Computed values

compound  system  functional  remark  result
the gas-phase abstraction TiF4 + SiCl3 → TiF3 + SiCl3F  -  PBE0-D3(BJ)//ωB97X-D3(BJ)  the same calculation in ωB97M-V missed its lab check on transition metals' reaction enthalpies  heat of reaction ΔH at 298 K -80.2 kJ/mol
isolated neutral Se–In atom pair  lowest state found, impact parameter b = 0, vs. Ecm  scalar-relativistic MP2  not checked against measurements  closest-approach distance at 1 eV 1.863 Å; closest-approach distance at 3 eV 1.785 Å; closest-approach distance at 10 eV 1.621 Å; closest-approach distance at 30 eV 1.404 Å; closest-approach distance at 100 eV 1.135 Å; closest-approach distance at 300 eV 0.904 Å
interfacial B in coherently matched Ir(111)/Ru(0001)  area per solute 0.77 nm², surface cell ratio 1:1, relative rotation 0°, residual Ru strain 0.5% / 0.5%  r2SCAN meta-GGA  not checked against measurements; an idealized interface, with no sites tried inside the Ru; the conductor would break within itself first  ΔEFS of an interstitial solute, bulk Ir site to Ir fracture surface (negative if bound) -1.34 eV
SiO2 on the polar faces of 4H-SiC  C vacancy with 3 N in place of 3 Si beside it (charge -3; 3.8 Å into the 4H-SiC from the interface at the Si face (0001) of 4H-SiC; nearest its centre are N at 0.9 Å, C at 2.0 Å and Si at 2.0 Å) in a stack  PBEsol on HSE06 geometries  atoms' shifts narrowly missed their lab check; one small model of the interface; includes a wider rearrangement of the stack; atoms move off their sites  C 1s ΔBE due to the defect (initial state, single atom, r = 5.1 Å from the defect centre) -0.78 eV; C 1s ΔBE due to the defect (initial state, single atom, r = 5.9 Å from the defect centre) -0.83 eV
initially bare InP(110), after adsorbing 8.2 HF per nm²  reaction HF(g) → HF(surface, split or whole), 1.47 nm² cell  r2SCAN+rVV10  this method missed its lab check on metals; a rebuilt layer, which a real surface needn't reach  avg. reaction energy, zero to current coverage -1.03 eV; coverage-averaged reaction energy, 6.1 nm⁻² → this coverage -0.88 eV
bare molybdenum(110)  (cyclopentadienyl)tris(dimethylamido)hafnium adsorbed, 1.12 nm² of surface per supercell  transition-state theory on rev-vdW-DF2//r2SCAN+rVV10  this method missed its lab check on desorption  activation energy of non-dissociative desorption at 250 °C (Arrhenius) 2.89 eV; log10 of the rate constant for non-dissociative desorption in s⁻¹ at 150 °C -11.1; log10 of the rate constant for non-dissociative desorption in s⁻¹ at 250 °C -4.5; log10 of the rate constant for non-dissociative desorption in s⁻¹ at 350 °C 0.0; log10 of the rate constant for non-dissociative desorption in s⁻¹ at 450 °C 3.2
the aqueous reaction HF + SiH2F2 → SiHF3 + H2  undissociated molecules at 1 mol/L in pure water, no explicit solvent  LC-ωPBE-D3(BJ)/SMD//B3LYP-D4  checked against only a few measurements; the continuum hydrates HF too weakly  Gibbs free energy of reaction at 25 °C -111.1 kJ/mol
amorphous HfO2 film surface carrying 6.7 fluorine atoms per nm²  reaction Hf* + 4 F* + 2 HNMe2(g) → Hf vacancy + HfF2(NMe2)2(g) + 2 HF(g) at a top Hf atom (originally bonded to 5 F and 1 O), periodic surface cell, 1.19 nm² in area  r2SCAN+rVV10  this method missed its lab check on which materials etch; one patch of a glass that a learned potential made; the surface is metastable, as it has a lower form  energy of the overall reaction per atom removed 6.57 eV